Within r2SCAN with spin–orbit coupling, Sr₅Ge₂N₆ [C2/c, monoclinic] is found to have a Seebeck coefficient at zero doping and 900 K with 1/τ(E) ∝ DOS(E) of -1027 uV/K. Within r2SCAN with spin–orbit coupling, ZrTe5 [Cm] (remark: The undoped crystal's own electrons and holes change the coefficient by 10 μV/K or more up to 10¹⁸ per cm³ at 300 K, up to 10¹⁹ at 600 K and up to 10²⁰ at 900 K, and the second set's often at heavier doping and lower temperature too. Those values hang on the gap, and on giving electrons and holes the same relaxation time. r2SCAN usually makes a gap too narrow. HSE06 gives these bands a gap of 0.29 eV) is found to have a Seebeck coefficient at zero doping and 600 K with 1/τ(E) ∝ DOS(E) of 28 uV/K. Within HSE06 with spin–orbit coupling, BaHfS3 [Pnma] is found to have a Seebeck coefficient at zero doping and 900 K with 1/τ(E) ∝ DOS(E) of -1007 uV/K. Bi2Te3-type In2Te3 [R-3m] was studied in r2SCAN with spin–orbit coupling (remark: The undoped crystal's own electrons and holes change the coefficient by 10 μV/K or more up to 10²¹ per cm³ at 300 K, up to 10²¹ at 600 K and up to 10²¹ at 900 K, and the second set's often at heavier doping and lower temperature too. Those values hang on the overlap, and on giving electrons and holes the same relaxation time. r2SCAN can close a real gap. HSE06 gives these bands no gap), where its Seebeck coefficient at zero doping and 300 K with 1/τ(E) ∝ DOS(E) equals 4 uV/K. Within HSE06 with spin–orbit coupling, HgBaS₂ [Pmc2₁, orthorhombic] is found to have a Seebeck coefficient at zero doping and 900 K with 1/τ(E) ∝ DOS(E) of -1078 uV/K. Within HSE06 with spin–orbit coupling, high-pressure orthorhombic iron tetraphosphide is found to have a Seebeck coefficient at zero doping and 900 K with 1/τ(E) ∝ DOS(E) of -343 uV/K. Within HSE06 with spin–orbit coupling, beta-calcium nitride is found to have a Seebeck coefficient at zero doping and 900 K with 1/τ(E) ∝ DOS(E) of -893 uV/K. Ga₅Ca₃ [Cmcm, orthorhombic] was studied in HSE06 with spin–orbit coupling, where its Seebeck coefficient at zero doping and 300 K with 1/τ(E) ∝ DOS(E) equals 3 uV/K, its Seebeck coefficient at zero doping and 600 K with 1/τ(E) ∝ DOS(E) equals 6 uV/K and its Seebeck coefficient at zero doping and 900 K with 1/τ(E) ∝ DOS(E) equals 10 uV/K. Within HSE06 with spin–orbit coupling, orthorhombic perovskite calcium zirconium sulfide is found to have a Seebeck coefficient at zero doping and 900 K with 1/τ(E) ∝ DOS(E) of 427 uV/K. Within r2SCAN with spin–orbit coupling, VCuK₂S₄ [Fddd, orthorhombic] (remark: The undoped crystal's own electrons and holes change the coefficient by 10 μV/K or more up to 10¹⁸ per cm³ at 900 K, and the second set's often at heavier doping and lower temperature too. Those values hang on the gap, and on giving electrons and holes the same relaxation time. r2SCAN usually makes a gap too narrow. HSE06 gives these bands a gap of 2.29 eV) is found to have a Seebeck coefficient at zero doping and 600 K with 1/τ(E) ∝ DOS(E) of 328 uV/K. Ba2MgAs2 [Cmc21] was studied in HSE06 with spin–orbit coupling, where its Seebeck coefficient at zero doping and 600 K with 1/τ(E) ∝ DOS(E) equals -686 uV/K. BiBa₅SbO₂ [P4/mmm, tetragonal] was studied in r2SCAN with spin–orbit coupling (remark: The undoped crystal's own electrons and holes change the coefficient by 10 μV/K or more up to 10¹⁸ per cm³ at 600 K and up to 10¹⁹ at 900 K, and the second set's often at heavier doping and lower temperature too. Those values, of which some even have their sign reversed, hang on the gap, and on giving electrons and holes the same relaxation time. r2SCAN usually makes a gap too narrow. HSE06 gives these bands a gap of 0.52 eV), where its Seebeck coefficient at zero doping and 300 K with 1/τ(E) ∝ DOS(E) equals 18 uV/K. Fe(C4H4N8)(SCN)2·2H2O [P-1] was studied in r2SCAN with spin–orbit coupling (remark: The undoped crystal's own electrons and holes change the coefficient by 10 μV/K or more up to 10¹⁹ per cm³ at 600 K and up to 10²⁰ at 900 K, and the second set's often at heavier doping and lower temperature too. Those values hang on the gap, and on giving electrons and holes the same relaxation time. r2SCAN usually makes a gap too narrow; The holes are so heavy that they may hop rather than move in bands, which the calculation assumes), where its Seebeck coefficient at zero doping and 300 K with 1/τ(E) ∝ DOS(E) equals -424 uV/K. Within HSE06 with spin–orbit coupling, cubic titanium disulfide is found to have a Seebeck coefficient at zero doping and 300 K with 1/τ(E) ∝ DOS(E) of -161 uV/K, a Seebeck coefficient at zero doping and 600 K with 1/τ(E) ∝ DOS(E) of -123 uV/K and a Seebeck coefficient at zero doping and 900 K with 1/τ(E) ∝ DOS(E) of -100 uV/K. Within r2SCAN with spin–orbit coupling, BiTeSe3 [P21/m] (remark: The undoped crystal's own electrons and holes change the coefficient by 10 μV/K or more up to 10²¹ per cm³ at 300 K, up to 10²¹ at 600 K and up to 10²¹ at 900 K, and the second set's often at heavier doping and lower temperature too. Those values, of which some even have their sign reversed, hang on the overlap, and on giving electrons and holes the same relaxation time. r2SCAN can close a real gap. HSE06 gives these bands no gap) is found to have a Seebeck coefficient at zero doping and 300 K with 1/τ(E) ∝ DOS(E) of 12 uV/K and a Seebeck coefficient at zero doping and 600 K with 1/τ(E) ∝ DOS(E) of 13 uV/K. Within r2SCAN with spin–orbit coupling, K2Au2SnS4 [P-1] is found to have a Seebeck coefficient at zero doping and 900 K with 1/τ(E) ∝ DOS(E) of -1016 uV/K. tritin tetroxide (Sn₃O₄) [Pbam, orthorhombic] was studied in HSE06 with spin–orbit coupling, where its Seebeck coefficient at zero doping and 900 K with 1/τ(E) ∝ DOS(E) equals -72 uV/K. Within HSE06 with spin–orbit coupling, Cu2SnO3 [Imm2] is found to have a Seebeck coefficient at zero doping and 300 K with 1/τ(E) ∝ DOS(E) of -103 uV/K, a Seebeck coefficient at zero doping and 600 K with 1/τ(E) ∝ DOS(E) of -86 uV/K and a Seebeck coefficient at zero doping and 900 K with 1/τ(E) ∝ DOS(E) of -80 uV/K. B6C [R-3m] was studied in HSE06 with spin–orbit coupling, where its Seebeck coefficient at zero doping and 300 K with 1/τ(E) ∝ DOS(E) equals -268 uV/K, its Seebeck coefficient at zero doping and 600 K with 1/τ(E) ∝ DOS(E) equals -173 uV/K and its Seebeck coefficient at zero doping and 900 K with 1/τ(E) ∝ DOS(E) equals -139 uV/K. CuK₅Sb₂ [R3̄m, rhombohedral] was studied in r2SCAN with spin–orbit coupling (remark: The undoped crystal's own electrons and holes change the coefficient by 10 μV/K or more up to 10¹⁸ per cm³ at 900 K, and the second set's often at heavier doping and lower temperature too. Those values hang on the gap, and on giving electrons and holes the same relaxation time. r2SCAN usually makes a gap too narrow. HSE06 gives these bands a gap of 1.34 eV), where its Seebeck coefficient at zero doping and 600 K with 1/τ(E) ∝ DOS(E) equals -1033 uV/K. LaTeCl [P4/nmm] was studied in HSE06 with spin–orbit coupling, where its Seebeck coefficient at zero doping and 600 K with 1/τ(E) ∝ DOS(E) equals -559 uV/K and its Seebeck coefficient at zero doping and 900 K with 1/τ(E) ∝ DOS(E) equals -431 uV/K. cotunnite-type thorium disulfide was studied in r2SCAN with spin–orbit coupling, where its Seebeck coefficient at zero doping and 600 K with 1/τ(E) ∝ DOS(E) equals -160 uV/K. Within r2SCAN with spin–orbit coupling, barium trisulfide (BaS₃) [P2₁2₁2, orthorhombic] (remark: The undoped crystal's own electrons and holes change the coefficient by 10 μV/K or more up to 10¹⁸ per cm³ at 900 K, and the second set's often at heavier doping and lower temperature too. Those values hang on the gap, and on giving electrons and holes the same relaxation time. r2SCAN usually makes a gap too narrow. HSE06 gives these bands a gap of 1.98 eV) is found to have a Seebeck coefficient at zero doping and 600 K with 1/τ(E) ∝ DOS(E) of -1063 uV/K. MoW₃Se₈ [P6̄m2, hexagonal] was studied in HSE06 with spin–orbit coupling, where its Seebeck coefficient at zero doping and 600 K with 1/τ(E) ∝ DOS(E) equals 110 uV/K.